With PET-OMAD-S (machine-learned potential), we obtain for NbP (P-6m2) a volume of 15.5 Å³ per atom.
With rev-vdW-DF2, we obtain for monoclinic InBN2 (#8) a volume of 13.3 Å³ per atom.